First-principles data

tungstenite (tungsten disulfide) (P63/mmc), Ni interstitial by DD-RSH-CAM (remark: a lower state may be missing; a further charge may be stable; this method missed its lab check) -> highest stable charge state 1 e, lowest thermodynamically stable charge state 0.00 e